First-principles data

Within hybrid DFT (HSE06), Mg replacing In near the interface of an amorphous Al₂O₃ layer on amorphous In₃GaZn₂O₈ (2.4 angstroms inside the In₃GaZn₂O₈ (amorphous) from interface 1) (remark: one site in one model; the glass itself may hold the carrier; includes a wider rearrangement of the stack; this method missed its lab check) is found to have a (+1/-1) charge transition level above the a-In₃GaZn₂O₈ VBM of 1.44 eV.
V_O with 2 N substituting for 2 adjacent O, near the amorphous HfO₂/amorphous In₃GaZn₂O₈ interface (0.5 angstroms inside the In₃GaZn₂O₈ (amorphous) from interface 1) was studied in TASK (remark: one site in one model; a metastable level in HSE06; the glass itself may hold the carrier; a nearby site is lower; a lower state of another sort isn't counted; the defect moves or rebonds away from this site; includes a wider rearrangement of the stack; the same calculation in HSE06 missed its lab check), where its (+3/+2) charge transition level above the a-In₃GaZn₂O₈ VBM equals 1.42 eV and its (+2/+1) charge transition level above the a-In₃GaZn₂O₈ VBM equals 1.22 eV.